First-principles data

According to DFT-r2SCAN, AgZn2F5 [No. 63] has an average phonon frequency of the Ag atoms of 81 1/cm, an average phonon frequency of the Zn atoms of 188 1/cm and an average phonon frequency of the F atoms of 270 1/cm. According to r2SCAN+U, AgZnNi2F8 [No. 12] has an average phonon frequency of the Ag atoms of 157 1/cm, an average phonon frequency of the Zn atoms of 188 1/cm, an average phonon frequency of the Ni atoms of 227 1/cm and an average phonon frequency of the F atoms of 288 1/cm. At the DFT-r2SCAN level, DyAsO4 [No. 141] shows an average phonon frequency of the Dy atoms of 144 1/cm, an average phonon frequency of the As atoms of 343 1/cm and an average phonon frequency of the O atoms of 464 1/cm. According to r2SCAN+U, Ba3Mn2IrO9 [R-3m] has a phonon band center of 311 1/cm, a Debye temperature Θ_D based on the mean phonon frequency ⟨ω⟩ of 596 K, a maximum phonon gap width Δω_max of 0 1/cm, a zero-point energy of 57.8 meV per atom and a specific heat at constant volume at 298 K of 0.352 J/g·K.